Calculated properties

Within RPBE, ordered ZnSe0.5Te0.5 (R3m, No. 160) (uniaxially strained by -1% along [0001]) (remark: without LO-TO splitting) is found to have a highest zone-center phonon frequency of 195 cm⁻¹.